Simulation summary

When an O atom (bonded to 2 Ga and 1 Zn; 3.67 Å from the defect) at interstitial H (charge -1; as a hydroxyl; nearest metals Ga at 2.2 Å, Zn at 2.3 Å, Ga at 2.7 Å, Ga at 2.7 Å and In at 3.0 Å) in amorphous InGaZnO4 is calculated with HSE06 on r²SCAN geometries (remark: such values missed their lab check; a learned potential made the glass; metals trap two of the electrons, and in HSE06 such forms are almost never as stable as charge +1), the ¹⁷O QCC (C_Q) is 4.42 MHz.
We ran LDA on BaTiO3 (perovskite) ((001)-oriented film under 0% biaxial strain, space group R3m, pseudocubic setting with a ≤ b) (remark: the same calculation in r2SCAN+rVV10 missed its lab check; the cell is polar, so this may be a frozen ferroelectric's response; r2SCAN+rVV10 missed a lab check of how strain shifts anatase's soft mode) and found that its soft-mode frequency ω_s in the a direction is 157 1/cm, its soft-mode frequency (E ∥ b) is 157 1/cm, its soft phonon frequency for polarization along c is 157 1/cm, its a-axis soft-mode contribution normalized to the a-axis ionic dielectric constant is 0.57, its relative weight of the soft mode in the phonon part of the permittivity (E ∥ b) is 0.57 and its soft-mode dielectric strength normalised to the sum over all polar phonons (E ∥ c) is 0.77.
When the first transition state in the aqueous oxidation of the Si-H bond of Si-H at a corner of a ten-atom cage cut from silicon and capped with H, as on a (111) face (a cluster model of silicon) by H2O2 (3 further explicit waters, etchant at 1 mol/L, multistep oxidation; at this point: Si-O forms and 2 H transfers) is calculated with B3LYP-D4/C-PCM, the Si–H_LG distance (LG: leaving group) is 1.493 angstrom, the magnitude of the imaginary wavenumber is 370 1/cm, the Si···O distance for the bond being formed is 2.054 angstrom and the ∠(incoming group···central atom–leaving group) is 86 °.
We ran PBE0-D3(BJ)//ωB97X-D3(BJ) on gaseous CHF2CF2 (name: 1,1,2,2-tetrafluoroethyl radical) (remark: not checked against measurements) and found that its IE_v is 10.34 eV, its vertical electron affinity is 0.37 eV and its vertical detachment energy of the anion is 2.42 eV.
We ran PBEsol ΔSCF on r²SCAN+rVV10 geometries on a surface Al atom (bonded to 3 O, and to C of the adsorbate; 0.3 Å above the adsorbate-free surface's top heavy atom) beside reacted AlMe2(OiPr) (split into C4H10AlO (on Al and O) and CH3 (on Al)) on bare (0001) surface of α-Al2O3 (adsorbate coverage of 0.73 per nm²) (remark: its lab check passed, but had no case like this; other products may be lower) and found that its Al 2p3/2 core-level shift with respect to the substrate line is 0.64 eV.
We ran r²SCAN on polar orthorhombic (Pca21) HfO2 with Co on 9.38% of the cation sites and compensating vacancies on 4.69% of the O sites (stress-free, one quasi-random Hf29Co3O61 cell, single domain, axis 1 the long one and 3 along the polarization as counted from fluorite) (remark: not checked against measurements) and found that its stiffness tensor element c44 is 69 GPa, its stiffness tensor element c55 is 67 GPa and its stiffness tensor element c66 is 96 GPa.
We ran scalar-relativistic r²SCAN on a pair of neutral Li and Cl atoms in vacuum (lowest-energy state found, separate α and β spatial orbitals) (remark: spin-contaminated, so the true ground state's may differ) and found that its N↑ − N↓ at 0.05 Å separation is 0.00 and its N↑ − N↓ at 0.07 Å separation is 0.00.
When the solution-phase oxidation by HO2⁻ of the Si–Si linkage in Si(OH)3–SiH3 (a cluster mimicking silicon, with water as solvent) (non-concerted oxidation, 1 mol dm⁻³ etchant, no further explicit water molecules) is calculated with DLPNO-CCSD(T)/CBS//B3LYP-D4 plus ωB97M-V/SMD solvation (remark: this method missed its lab check; the change with temperature is unreliable; with so few waters the separated reactants lie too high, so the etchant seems too reactive), the log10 of the per-bond transition state theory rate in s⁻¹ at 80 °C in 1 M etchant is 7.6.
When the reaction Ru(tmm)(CO)3 → Ru(tmm)(CO)2* + CO (Ru(tmm)(CO)3 = tricarbonyl(trimethylenemethane)ruthenium) at a full inhibitor layer of butylphosphonic acid (bound by BuPO3H2 + OH* → PC4H10O3* + H2O; 4.5 per nm²) on hydroxylated m-ZrO2(-111) surface (4.5 bridging OH/nm²) (1.33 nm² supercell, gas pressure 10 Pa) is calculated with transition-state theory on ωB97M-V//r²SCAN+rVV10 (remark: not checked against measurements; a surface atom is drawn up, over an unknown barrier; from a constrained structure, not a true saddle; the reference layer relaxed to a lower form; with estimated vibrations), the log10 k_fwd (k_fwd in s⁻¹, adsorbed reactant) at 250 °C is -68.0.
We ran a mean-field microkinetic model on optB88-vdW//rev-vdW-DF2 (worse than guessing on published processes) on thermal ALD of NiAl on Al/Ni-terminated NiAl(110) from Ni(tmeda)Cl2, then AlH3(N(CH3)3) (doses: 10 Pa for 2 s then 100 Pa for 10 s, with 5 s purges, tmeda: tetramethylethylenediamine) (remark: this model missed its lab check; the model has no sink for the precursor's carbon, so any that stays limits growth; the cycles deposit an excess of the co-reactant's metal, off the film's composition; the amount may depend on the film's assumed reach; the co-reactant alone keeps depositing its own metal) and found that its net Al growth per cycle at 400 °C is 1.1e+07 atoms/nm² and its net Ni growth per cycle at 400 °C is 17 atoms/nm².
When B2 LaIn (cell and coordinates from the r²SCAN meta-GGA) is calculated with LAK + Boltzmann transport with a constant mean free path (remark: the same calculation in r2SCAN missed its lab check; the lattice has imaginary phonons at 295 K in one or more functionals; the mean Hall coefficient's sign depends on the scattering that is assumed), the initial slope dρ_H/dB of the ordinary Hall resistivity at 295 K (negative if electron-like) is 6.22 ×10⁻¹⁰ m³/C.
When gaseous TaOI (name: iodooxotantalum) is calculated with ωB97X-D3(BJ) (remark: a ground state's spin is unsure), the charge on the Ta atom from Hirshfeld population analysis (HPA) is 0.52 e, the charge on the O atom from Hirshfeld population analysis (HPA) is -0.38 e, the charge on the I atom from Hirshfeld population analysis (HPA) is -0.14 e, the integrated spin density on the Ta atom (Hirshfeld partitioning) is 1.93, the integrated spin density on the O atom (Hirshfeld partitioning) is -0.01 and the integrated spin density on the I atom (Hirshfeld partitioning) is 0.08.
We ran r²SCAN+rVV10 on the reaction MoO2Cl2 → MoO2Cl* + Cl* on non-crystalline TiO2 with 4.1 surface OH groups per square nanometer (1.46 nm² supercell) (remark: not checked against measurements; one patch of a glass that a learned potential made) and found that its energy of the adsorbed products relative to the separated reactants is -1.14 eV.
When the reaction Zn (adatom) + Al (top layer) → Zn (top layer) + Al (adatom) (incorporation of an adatom) on clean AlN (10-10) (1.23 nm² surface cell) is calculated with r²SCAN+rVV10 (remark: not checked against measurements), the incorporation energy ΔE (exothermic negative) is 1.56 eV.
We ran HSE06 on r²SCAN+rVV10 geometries on antipolar Hf0.5Zr0.5O2 (orthorhombic, Pbca, No. 61) with cation-site occupancies of 12.5% La and 6.25% Ce and a compensating O-site vacancy fraction of 3.12% (relaxed lattice parameters and positions (zero stress), one Hf13Zr13La4Ce2O62 SQS, no configurational averaging) (remark: not checked against measurements; the antipolar phase is strongly distorted) and found that its computed VBM–CBM gap (counting any defect levels) is 3.54 eV.
We ran r²SCAN on the V_Si–He complex in orthorhombic NiSi (space group Pnma) (He coordinated by 6 Ni and 4 Si) (remark: rough, from a coarse k-mesh) and found that its Ω_rel is -0.2 Å^3.
We ran r²SCAN + defect scattering theory on F_Al in tetragonal Al3Ti (space group I4/mmm) (2b sublattice of Al, Strukturbericht D0_22) (remark: not checked against measurements) and found that its direction-averaged residual resistivity per atomic percent in the dilute limit is 23.6 μΩ cm per at.%, its a-axis residual resistivity per atomic percent in the dilute limit is 16.2 μΩ cm per at.% and its dilute-limit defect resistivity per at.% for current along c is 38.5 μΩ cm per at.%.
When the gas-phase reaction Zr(N(CH3)2)4 + HOSiH2OSiH2OH → Zr(OSiH2OSiH2OH)(N(CH3)2)3 + HN(CH3)2 (second reactant: a molecular model of a pair of neighbouring silanols; surface modeled: silica) is calculated with ωB97X-D3(BJ), the H-O Mayer bond order (longer reacting bond in the second reactant) is 0.93.
We ran optB88-vdW//rev-vdW-DF2 on the reaction Zr(cyclo[CCHCHCHCH])(N(CH3)2)3* → Zr(N(CH3)2)3* + cyclo[CCHCHCHCH]* on Si-terminated ZrSi2(021) (axes c < a < b) (remark: the same calculation in rev-vdW-DF2 missed its lab check) and found that its activation energy (E_a) relative to the adsorbed reactant state is 1.21 eV.
We ran r²SCAN+rVV10 on Mo(C6H6)2 adsorbed on a full inhibitor layer of bis(dimethylamino)dimethylsilane (bound by SiMe2(NMe2)2 + H* → SiC4H12N* + C2H7N; 2.1 per nm²) on amorphous SiO2 with 4.1 OH per nm² (1.45 nm² cell) (remark: not checked against measurements; a structure isn't fully relaxed; one patch of a glass that a learned potential made; the slab has a lower form) and found that its adsorption energy of the intact molecule, negative when bound is -0.72 eV.
When P_i in 2H-AlN (direction-averaged, q = -1, n_def = 1e20 cm⁻³, carrier-phonon scattering not included) is calculated with PBEsol (partly with r²SCAN force constants) + T-matrix and Boltzmann transport (remark: the same calculation in r2SCAN missed its lab check on dopants that give free carriers; the defect's scattering is probably a little low), the decrease in the lattice contribution to the thermal conductivity at 300 K is 74 % and the extra thermal resistivity at T = 300 K is 9.1 m K/kW.
When the reaction Si2H6(g) → SiH3* + SiH3* (dissociative adsorption) at the two atoms of one dimer (bare Ge and bare Ge) on H-terminated Si0.75Ge0.25(001)-(2×1) apart from the reaction site, pseudomorphically strained to Si (−1.0%) (2.36 nm² surface cell) is calculated with rev-vdW-DF2//r²SCAN+rVV10 (remark: r2SCAN+rVV10 missed its lab check on barriers; one random arrangement of the alloy), the activation barrier from the adsorbed state is 0.38 eV, the ΔE‡ measured from the infinitely separated reactants is -0.02 eV, the energy barrier of the reverse step is 1.88 eV and the overall reaction barrier, maximum energy rise from any state to a subsequent state is 0.38 eV.
When polar orthorhombic HfO2 (space group 29) with cation-site Al at 6.25% and compensating O vacancies on 1.56% of the O sublattice (on a (001) polar-phase template at +2% epitaxial strain, in its own energetically favored orientation, one Hf30Al2O63 quasirandom configuration) is calculated with r²SCAN+rVV10, the cell volume normalised by the number of cation sites is 33.57 Å^3 and the average biaxial film stress σ_f (compressive negative) is 5.5 GPa.
When the reaction In* + Ga(CH3)3(g) → [1 Ga in In's place]* + In(CH3)3(g) at a top In atom (originally bonded to 5 O) on bare bixbyite In2O3(111) surface (1.78 nm² surface cell) is calculated with r²SCAN+rVV10 (remark: not checked against measurements), the conversion reaction energy is 0.69 eV.
We ran r²SCAN on an O atom (bonded to 3 Ga; 2.97 Å from the defect) at interstitial H (charge -1; as H on metal; nearest metals Zn at 1.6 Å, Zn at 1.7 Å, Zn at 2.4 Å, Zn at 2.8 Å and Ga at 3.5 Å) in amorphous oxide of Ga and Zn in the atomic ratio 2:1 (remark: not checked against measurements; a learned potential made the glass; usually not the lowest form at this charge; includes a lasting rearrangement of the glass; without the cell's charged background, about 0.2 eV higher per unit of positive charge; with the core hole its sign may differ) and found that its initial-state oxygen 1s core-electron binding energy minus its mean value in the film without defects is -0.79 eV and its initial-state O 1s core-level binding energy shift relative to the same atom in the defect-free structure is -0.16 eV.
We ran ωB97M-V/SMD//B3LYP-D4 on the sixth transition state in the aqueous cleavage of the Si-N bond of Si(NH2)2F-NHSiH3 (a cluster model of silicon nitride) by water (4 further explicit waters, in pure water, associative path; at this point: Si-N breaks) and found that its Si–N(leaving group) Wiberg bond index is 0.16, its intrinsic atomic orbital (IAO) charge on the Si center is 1.84 e and its IAO atomic charge on the departing N atom is -0.99 e.
We ran RPBE on cubic SnP (remark: not checked against measurements) and found that its Sharvin conductance per unit area through the (001) plane is 0.713 ×10¹⁵ S/m², its Sharvin conductance per unit area through the (110) plane is 0.815 ×10¹⁵ S/m², its Sharvin conductance per unit area through the (111) plane is 0.859 ×10¹⁵ S/m² and its orientation-averaged ballistic conductance per unit area is 0.801 ×10¹⁵ S/m².
When a primary Mg recoil in cubic MgO (space group Fm-3m) (184-atom simulation box at 0 K, 6 bonded O neighbours, knock-on along [-1 -0.15 0.14] at 12° to the direction towards one of them, O atom 2.0 Å forward along the recoil axis and 0.4 Å off it) is calculated with r²SCAN molecular dynamics, the max. KE of any other atom (E_PKA = 61.6 eV) is 33.7 eV, the max. KE of any other atom (E_PKA = 74 eV) is 40.7 eV, the max. KE of any other atom (E_PKA = 81 eV) is 44.4 eV and the max. KE of any other atom (E_PKA = 88.7 eV) is 48.3 eV.
We ran GGA-PBEsol on a pseudomorphic double layer of copper on the (111) surface of rhodium (remark: the added element's arrangement is assumed) and found that its d-band center of surface-layer Cu relative to the Fermi level is -2.29 eV.
When the gas-phase oxygen transfer Ir(EtCp) + N2O → IrO(EtCp) + N2 is calculated with ωB97X-D3(BJ), the entropy of reaction at 298 K and 1 bar is -23.9 J/(mol K) and the zero-point energy difference (products minus reactants) is 0.0 kJ/mol.
We ran optB88-vdW//r²SCAN+rVV10 on the reaction C4H10O3P* → C4H9* + HO3P* at a full inhibitor layer of butylphosphonic acid (bound by BuPO3H2 → PC4H10O3* + ½ H2; 5.4 per nm²) on clean Cu(111) (1.48 nm² supercell) (remark: r2SCAN+rVV10 missed its lab check on layers' densities and losses; other bonds change too; the products may lie far above their lowest places) and found that its reaction energy excluding product desorption is 2.43 eV.
We ran LAK on tetragonal Ca2SnGe2 (space group P4/mbm) (cell and coordinates from the r²SCAN meta-GGA) and found that its (ρ₀λ)_a, constant mean free path is 17.6 ×10⁻¹⁶ Ω m², its ρλ along the c axis at constant λ is 28.3 ×10⁻¹⁶ Ω m² and its resistivity scaling figure of merit ρλ (constant-λ approximation, from orientation-averaged σ) is 20.1 ×10⁻¹⁶ Ω m².